DFT results

With r2SCAN+rVV10, we obtain for V_O near the Al2O3/Al0.25Ga0.75N(0001) interface (4.8 Å into the amorphous Al2O3 from interface 1, the Ga face, (0001), of Al0.25Ga0.75N against Al2O3, total charge 0, reaction: the O vacancy + H2 → 2 H on its cations) (remark: one path at one site in one model; the products have a lower arrangement; not checked against measurements) an activation energy of the reverse reaction of 2.06 eV and an energy change of the reaction (products minus reactants) of -1.34 eV.
With r2SCAN, we obtain for a Zn atom (with a share of the trapped electrons; neighbours O at 2.03, 2.08 and 2.09 Å; nearest metal Ga at 2.50 Å; 1.66 Å from the defect) at an O vacancy holding one H (charge -1; as H on metal; the missing O was bonded to 2 Ga and 1 Zn; nearest metals Zn at 1.7 Å, Ga at 1.7 Å, Ga at 2.1 Å, Zn at 3.4 Å and Ga at 3.5 Å) in amorphous Ga-Zn-O with Ga:Zn = 1:1 (remark: such values missed their lab check; a learned potential made the glass; metals trap two of the electrons) a ⁶⁷Zn NQCC (C_Q) of -16.7 MHz and an asymmetry ηQ of the quadrupole coupling tensor of 0.42.
Calculations on the reaction O-H* + InEt3 → O-InEt2* + C2H6 (first ligand exchange) on hydroxylated rutile SnO2(110) with terminal OH at 4.7 nm⁻² and bridging OH at 4.7 nm⁻² (surface supercell of 1.29 nm²) with r2SCAN+rVV10 (remark: charge probably enters the slab's conduction band, so it's sensitive to the k-mesh and method; sensitive to the slab's thickness) yield a zero-point vibrational contribution to ΔE_ads in the pre-reaction state of 0.00 eV.
Calculations on RuCl4 + CH3CH2I → Ru(C2H5)Cl4I (gas phase, oxidative addition) with ωB97X-D3(BJ) yield a d(C–I) of the reacting bond in the second reactant of 2.13 Å, a C-I Mayer BO (reacting bond, reactant 2) of 1.03 and a Hirshfeld charge of the reacting C atom in the second reactant of -0.08 e.